Calculated properties

Calculations on Ba$_2$AgAu$_4$Sb$_3$ in P$\bar{4}$m2 (uniaxial strain ε = +0.75% along [110]) with MVS yield a density of states within about 0.2 eV of the Fermi level of 0.255 states/eV per atom.